triclinic Co3Cs4F10 in P-1 / r²SCAN+U / electron density of states mass: 14 m_e / effective density of conduction states at 300 K: 1.4e+21 per cm³ / distance to the next conduction band of its spin: 0.17 eV / distance to the conduction bottom of the other spin: 0.03 eV / hole density of states mass: 18 m_e / effective density of valence states at 300 K: 2e+21 per cm³
rhombohedral ordered Hg0.25Cd0.75Br2 in R-3m / r²SCAN+rVV10 / electron density of states mass: 0.38 m_e / effective density of conduction states at 300 K: 6e+18 per cm³ / distance to the next conduction band: 1.08 eV / hole mass: 1.9 m_e / hole density of states mass: 4.6 m_e / effective density of valence states at 300 K: 2.5e+20 per cm³
Ca5Ge2N6 in C2/c / r2SCAN / electron density of states mass: 0.33 m_e / effective density of conduction states at 300 K: 4.7e+18 per cm³ / distance to the next conduction band: 0.91 eV / hole mass: 1.8 m_e / hole density of states mass: 3.0 m_e / effective density of valence states at 300 K: 1.3e+20 per cm³
cubic AgNp3O12Rb4 in Im-3m / r2SCAN / electron density of states mass: 24 m_e / effective density of conduction states at 300 K: 2.9e+21 per cm³ / distance to the next conduction band of its spin: 0.45 eV / hole density of states mass: 26 m_e / effective density of valence states at 300 K: 3.3e+21 per cm³ / distance to the next valence band of its spin: 0.11 eV
monoclinic Bi2DyK3Se6 in C2/m / r²SCAN+rVV10 / electron density of states mass: 0.91 m_e / effective density of conduction states at 300 K: 2.2e+19 per cm³ / distance to the next conduction band: 0.84 eV / hole mass: 0.87 m_e / hole density of states mass: 5.6 m_e / effective density of valence states at 300 K: 3.4e+20 per cm³
SrB2Se6 in Cmce / r²SCAN+rVV10 / electron density of states mass: 0.90 m_e / effective density of conduction states at 300 K: 2.2e+19 per cm³ / distance to the next conduction band: 0.25 eV / hole mass: 0.55 m_e / hole density of states mass: 0.54 m_e / effective density of valence states at 300 K: 9.9e+18 per cm³
K3La3HfSe8 in R-3m / r²SCAN+rVV10 / electron density of states mass: 0.78 m_e / effective density of conduction states at 300 K: 1.7e+19 per cm³ / distance to the next conduction band: 0.33 eV / hole mass: 1.1 m_e / hole density of states mass: 2.2 m_e / effective density of valence states at 300 K: 7.9e+19 per cm³
Ba3EuBr4F4 in P4mm / r²SCAN+rVV10 / electron density of states mass: 0.46 m_e / effective density of conduction states at 300 K: 7.9e+18 per cm³ / distance to the next conduction band of its spin: 0.20 eV / distance to the conduction bottom of the other spin: 0.03 eV / hole density of states mass: 21 m_e / effective density of valence states at 300 K: 2.4e+21 per cm³